Calculated properties

With r2SCAN, we obtain for Cs2K2OAt2 in I4/mmm a calculated smallest direct gap of 1.539 eV.